Task: estimate the MACE-MPA-0 (machine-learned potential) result for Ca1 Co4 Si4 Zr1 (space group No. 12).
Answer: isotropic shear modulus μ (Hill approximation) 80.70 GPa and E_Hill 205.7 GPa

Task: estimate the PW91 result for La2HfTiO7 (space group Imma).
Answer: heat of formation -3.52 eV atom⁻¹